Computed values

Q: What does PBE with spin-orbit coupling in second variation give for CrKF4 (space group P4/mmm)?
A: The μ_orb(PBE) of the highest-moment atom is -0.042 μ_B.